crystal; symmetry; functional; net spin moment [μ_B/atom]
PtSiS; P213; hybrid DFT (HSE06); 0.00
rhombohedral RbBrF; R-3m; r²SCAN+rVV10; 0.00
Ruddlesden-Popper Sr2ZrO4; -; DFT (r2SCAN); 0.00
rhombohedral Ba2HfPoO6; R-3; DFT (r2SCAN); 0.00
monoclinic Rb2ZnTiO4; Cc; DFT (r2SCAN); 0.00
Sc2HfSe4; Cmmm; DFT (PBEsol); 0.00
rhombohedral Cs2LiTlF6; R-3m; DFT (r2SCAN); 0.00
trigonal ScSiTe3; P-31m; r²SCAN+rVV10; 0.00